Simulation summary

trigonal Zr2BCl2 [P-3m1, #164] by r²SCAN+D4 → density 4.50 g/cm³, energy above competing phases -66 meV/atom, states at Fermi level 0.23 per eV per atom
MoNiP2 [P63/mmc] by r2SCAN meta-GGA → density 6.72 g/cm³, energy above competing phases -30 meV/atom, cohesive energy 4.89 eV/atom, states at Fermi level 0.26 per eV per atom
hexagonal CaCuP [P6_3/mmc, #194] by r²SCAN+rVV10 → density 4.12 g/cm³, energy above competing phases -126 meV/atom, cohesive energy 4.31 eV/atom
Mn5Si3-type Y5Si3 by r2SCAN meta-GGA → density 4.43 g/cm³, energy above competing phases -54 meV/atom, cohesive energy 5.11 eV/atom, states at Fermi level 0.51 per eV per atom; vs experimental value: density = 4.5 g/cm³ (D8_8)
cubic Li2MgHg [Fm-3m, #225] by r2SCAN meta-GGA → density 5.65 g/cm³, energy above competing phases 39 meV/atom, cohesive energy 1.59 eV/atom, states at Fermi level 0.31 per eV per atom
tetragonal MgZnP2 [P4/mmm, #123] by DFT (PBEsol) → density 3.72 g/cm³, states at Fermi level 0.59 per eV per atom
tetragonal Mg2Ir5GaB2 [P4/mbm, #127] by r2SCAN meta-GGA → density 14.15 g/cm³, energy above competing phases -88 meV/atom, cohesive energy 6.01 eV/atom, states at Fermi level 0.22 per eV per atom
cubic Ba3TlH [Pm-3m, #221] by r2SCAN meta-GGA → density 5.79 g/cm³, energy above competing phases 85 meV/atom, cohesive energy 2.46 eV/atom, states at Fermi level 0.37 per eV per atom